Within HSE06, Zr3TiC2Sn2 (P3m1) is found to have an average volume per atom of 17.1 Å³ per atom.
SrAuIn<sub>3</sub> (#107) was studied in PBEsol, where its density of states within about 0.2 eV of the Fermi energy equals 0.391 states/eV per atom.
Mg<sub>3</sub>Zn<sub>3</sub>P<sub>4</sub> (#215) was studied in LDA, where its formation energy equals -0.27 eV per atom.
C<sub>18</sub>H<sub>10</sub>Br<sub>2</sub>N<sub>2</sub>O<sub>4</sub> (#14) (at 2 GPa) was studied in r²SCAN+D3(BJ) (remark: doubtful: the cell's symmetry or starting geometry may have kept it from a lower structure), where its softest optical mode frequency at q = 0 (negative if unstable) equals 40.18 1/cm.